crystal & case & functional & remark & polar displacement of the cations relative to the anions in the film's middle (in-plane magnitude) [Å] & polar displacement of the cations relative to the anions in the film's middle (out-of-plane magnitude) [Å] \\
\hline
unsupported (011) nanosheet comprising 5 cationic layers of m-Hf0.5Zr0.5O2 (P21/c) & Hf/Zr/Hf/Zr plane sequence, bare faces & r2SCAN+rVV10 & not checked against measurements & 0.019 & 0.009 \\